- Np2O2Cl5 in C2/m: r2SCAN+U Np 6d orbital occupancy per atom 1.5, normalized first moment of the occupied Np 6d projected density of states about E_F -3.72 eV, Np 5f orbital occupancy per atom 3.7, normalized first moment of the occupied Np 5f projected density of states about E_F -1.97 eV, O 2p orbital occupancy per atom 4.4, normalized first moment of the occupied O 2p projected density of states about E_F -3.89 eV
- Sb3SCl7 in Cm: r2SCAN+rVV10 Sb 5s orbital occupancy per atom 1.9, occupied Sb 5s band centre relative to the VBM -7.26 eV, Sb 5p orbital occupancy per atom 2.1, S 3p orbital occupancy per atom 4.5, occupied S 3p band centre relative to the VBM -2.07 eV, Cl 3p orbital occupancy per atom 5.4
- YPtCu in P-6m2: r²SCAN Y 4d orbital occupancy per atom 2.0, normalized first moment of the occupied Y 4d projected density of states about E_F -3.04 eV, Pt 5d orbital occupancy per atom 9.1, normalized first moment of the occupied Pt 5d projected density of states about E_F -3.46 eV, Cu 3d orbital occupancy per atom 9.7, normalized first moment of the occupied Cu 3d projected density of states about E_F -3.04 eV
- TiNi15Sn4 in P4/mmm: r²SCAN Sn 5p orbital occupancy per atom 2.9, normalized first moment of the occupied Sn 5p projected density of states about E_F -4.57 eV
- C12H11ClN4O2Pd in C2/m: r2SCAN+rVV10 Pd 4d orbital occupancy per atom 8.7, occupied Pd 4d band centre relative to the VBM -2.65 eV, C 2p orbital occupancy per atom 2.5, occupied C 2p band centre relative to the VBM -5.67 eV, O 2p orbital occupancy per atom 4.4, occupied O 2p band centre relative to the VBM -4.92 eV
- hcp Tc in P63/mmc: r²SCAN Tc 4d orbital occupancy per atom 6.1, normalized first moment of the occupied Tc 4d projected density of states about E_F -2.65 eV
- La2Pt4GaSi3 in P-4m2: r²SCAN La 5d orbital occupancy per atom 2.2, normalized first moment of the occupied La 5d projected density of states about E_F -2.93 eV, La 4f orbital occupancy per atom 0.2, normalized first moment of the occupied La 4f projected density of states about E_F -2.36 eV, Pt 5d orbital occupancy per atom 8.9, normalized first moment of the occupied Pt 5d projected density of states about E_F -4.07 eV
- Zr2Ru5AlSi2 in P4/mbm: r²SCAN Zr 4d orbital occupancy per atom 2.8, normalized first moment of the occupied Zr 4d projected density of states about E_F -2.57 eV, Ru 4d orbital occupancy per atom 7.5, normalized first moment of the occupied Ru 4d projected density of states about E_F -2.58 eV, Al 3p orbital occupancy per atom 2.1, normalized first moment of the occupied Al 3p projected density of states about E_F -3.03 eV
- CuHg2F8 in C2/m: r²SCAN Cu 3d orbital occupancy per atom 8.6, normalized first moment of the occupied Cu 3d projected density of states about E_F -3.89 eV, Hg 5d orbital occupancy per atom 9.8, normalized first moment of the occupied Hg 5d projected density of states about E_F -3.88 eV, F 2p orbital occupancy per atom 5.6, normalized first moment of the occupied F 2p projected density of states about E_F -2.51 eV
- Ca2RhPt2 in Immm: r²SCAN Rh 4d orbital occupancy per atom 8.6, normalized first moment of the occupied Rh 4d projected density of states about E_F -1.74 eV, Pt 5d orbital occupancy per atom 9.2, normalized first moment of the occupied Pt 5d projected density of states about E_F -3.13 eV
- Ba4Cu6F19 in I23: r2SCAN+U Ba 5p orbital occupancy per atom 6.0, normalized first moment of the occupied Ba 5p projected density of states about E_F -12.39 eV, Cu 3d orbital occupancy per atom 9.2, normalized first moment of the occupied Cu 3d projected density of states about E_F -4.67 eV, F 2p orbital occupancy per atom 5.7, normalized first moment of the occupied F 2p projected density of states about E_F -5.48 eV
- LaMnOSe2 in C2/m: r²SCAN La 5d orbital occupancy per atom 1.3, normalized first moment of the occupied La 5d projected density of states about E_F -3.85 eV, La 4f orbital occupancy per atom 0.2, normalized first moment of the occupied La 4f projected density of states about E_F -2.98 eV, Mn 3d orbital occupancy per atom 5.2, normalized first moment of the occupied Mn 3d projected density of states about E_F -3.63 eV
- Mn6Ni16P7 in Fm-3m: r²SCAN Mn 3d orbital occupancy per atom 5.6, normalized first moment of the occupied Mn 3d projected density of states about E_F -3.28 eV, Ni 3d orbital occupancy per atom 8.9, normalized first moment of the occupied Ni 3d projected density of states about E_F -2.59 eV, P 3p orbital occupancy per atom 3.9, normalized first moment of the occupied P 3p projected density of states about E_F -6.08 eV
- Sc6Sb3As2Te in C2/m: r²SCAN Sc 3d orbital occupancy per atom 1.8, normalized first moment of the occupied Sc 3d projected density of states about E_F -2.69 eV, Sb 5s orbital occupancy per atom 1.6, normalized first moment of the occupied Sb 5s projected density of states about E_F -9.63 eV, Sb 5p orbital occupancy per atom 4.0, normalized first moment of the occupied Sb 5p projected density of states about E_F -2.74 eV
- Sc4Rh2PdSn in R-3m: r²SCAN Sc 3d orbital occupancy per atom 1.8, normalized first moment of the occupied Sc 3d projected density of states about E_F -2.43 eV, Rh 4d orbital occupancy per atom 8.4, normalized first moment of the occupied Rh 4d projected density of states about E_F -2.59 eV, Pd 4d orbital occupancy per atom 9.3, normalized first moment of the occupied Pd 4d projected density of states about E_F -3.83 eV
- SrAg4Au in F-43m: r²SCAN Ag 4d orbital occupancy per atom 9.9, normalized first moment of the occupied Ag 4d projected density of states about E_F -5.07 eV, Au 5d orbital occupancy per atom 9.9, normalized first moment of the occupied Au 5d projected density of states about E_F -4.02 eV
- ScZn2Ga in P4/mmm: r²SCAN Ga 4p orbital occupancy per atom 3.0, normalized first moment of the occupied Ga 4p projected density of states about E_F -2.73 eV
- TaPd3Au2 in Cmmm: r²SCAN Ta 5d orbital occupancy per atom 3.7, normalized first moment of the occupied Ta 5d projected density of states about E_F -3.76 eV, Pd 4d orbital occupancy per atom 9.3, normalized first moment of the occupied Pd 4d projected density of states about E_F -3.58 eV, Au 5d orbital occupancy per atom 9.6, normalized first moment of the occupied Au 5d projected density of states about E_F -5.12 eV
- Y3PtTe in P21/m: r2SCAN+rVV10 Y 4d orbital occupancy per atom 2.1, normalized first moment of the occupied Y 4d projected density of states about E_F -2.29 eV, Pt 5d orbital occupancy per atom 8.9, normalized first moment of the occupied Pt 5d projected density of states about E_F -3.89 eV, Te 5s orbital occupancy per atom 1.7, normalized first moment of the occupied Te 5s projected density of states about E_F -12.40 eV
- La10Ge3Bi3 in P-62m: r²SCAN La 5d orbital occupancy per atom 2.1, normalized first moment of the occupied La 5d projected density of states about E_F -1.53 eV, La 4f orbital occupancy per atom 0.1, normalized first moment of the occupied La 4f projected density of states about E_F -1.30 eV, Ge 4s orbital occupancy per atom 1.4, normalized first moment of the occupied Ge 4s projected density of states about E_F -7.70 eV
- double perovskite Sr2HoRuO6: r²SCAN Ho 5d orbital occupancy per atom 1.4, occupied Ho 5d band centre relative to the VBM -3.09 eV, Ru 4d orbital occupancy per atom 5.5, occupied Ru 4d band centre relative to the VBM -4.18 eV, O 2p orbital occupancy per atom 5.0, occupied O 2p band centre relative to the VBM -2.53 eV
- RbLaMgCl6 in P-31c: r2SCAN+rVV10 Rb 4p orbital occupancy per atom 6.0, occupied Rb 4p band centre relative to the VBM -7.92 eV, La 5d orbital occupancy per atom 1.5, La 4f orbital occupancy per atom 0.2, occupied La 4f band centre relative to the VBM -0.47 eV, Cl 3p orbital occupancy per atom 5.6
- NaSi3As3 in Pbam: r²SCAN Si 3p orbital occupancy per atom 2.6, As 4s orbital occupancy per atom 1.6, occupied As 4s band centre relative to the VBM -10.21 eV, As 4p orbital occupancy per atom 3.7, occupied As 4p band centre relative to the VBM -2.56 eV
- Ti8GaSb2 in C2/m: r²SCAN Ti 3d orbital occupancy per atom 3.0, normalized first moment of the occupied Ti 3d projected density of states about E_F -1.35 eV, Ga 4s orbital occupancy per atom 1.2, normalized first moment of the occupied Ga 4s projected density of states about E_F -6.96 eV, Ga 4p orbital occupancy per atom 2.8, normalized first moment of the occupied Ga 4p projected density of states about E_F -2.52 eV
- WCo5Ga4 in P4/mmm: r²SCAN Ga 4p orbital occupancy per atom 2.4, normalized first moment of the occupied Ga 4p projected density of states about E_F -4.79 eV
- BiVO4 in Pbcn: r²SCAN Bi 6s orbital occupancy per atom 1.8, occupied Bi 6s band centre relative to the VBM -7.87 eV, Bi 6p orbital occupancy per atom 1.1, occupied Bi 6p band centre relative to the VBM -3.95 eV, V 3d orbital occupancy per atom 2.9, occupied V 3d band centre relative to the VBM -3.35 eV
- ScPd9Cu2 in P4/mmm: r²SCAN Sc 3d orbital occupancy per atom 1.7, normalized first moment of the occupied Sc 3d projected density of states about E_F -2.74 eV, Pd 4d orbital occupancy per atom 9.3, normalized first moment of the occupied Pd 4d projected density of states about E_F -2.70 eV, Cu 3d orbital occupancy per atom 9.8, normalized first moment of the occupied Cu 3d projected density of states about E_F -2.11 eV
- CuTeBr in P21/c: r2SCAN+rVV10 Cu 3d orbital occupancy per atom 9.6, occupied Cu 3d band centre relative to the VBM -2.51 eV, Te 5s orbital occupancy per atom 1.9, occupied Te 5s band centre relative to the VBM -11.26 eV, Te 5p orbital occupancy per atom 4.1, occupied Te 5p band centre relative to the VBM -2.97 eV
- Bi2SiO5 in C2/c: r²SCAN O 2p orbital occupancy per atom 5.1, occupied O 2p band centre relative to the VBM -2.71 eV
- ScTi2NbN4 in P2/m: r²SCAN Sc 3d orbital occupancy per atom 1.6, normalized first moment of the occupied Sc 3d projected density of states about E_F -4.43 eV, Ti 3d orbital occupancy per atom 2.4, normalized first moment of the occupied Ti 3d projected density of states about E_F -4.03 eV, Nb 4d orbital occupancy per atom 3.4, normalized first moment of the occupied Nb 4d projected density of states about E_F -4.29 eV
- Cu2CoTi3S8 in R-3m: r²SCAN S 3p orbital occupancy per atom 4.7, normalized first moment of the occupied S 3p projected density of states about E_F -3.98 eV
- Sr3AlHO4 in I4/mcm: r²SCAN Al 3p orbital occupancy per atom 0.7, occupied Al 3p band centre relative to the VBM -2.59 eV, O 2p orbital occupancy per atom 5.3, occupied O 2p band centre relative to the VBM -1.61 eV, H 1s orbital occupancy per atom 1.6, occupied H 1s band centre relative to the VBM -1.30 eV